Simulation summary

DFT (r2SCAN) run on Ga2AlIn3S3Se3, 2D sheet (remark: doubtful: the cell and its end members may not have kept one structure) finished: mixing energy relative to isostructural InGaSSe and InAlSSe sheets = -2.764 meV/atom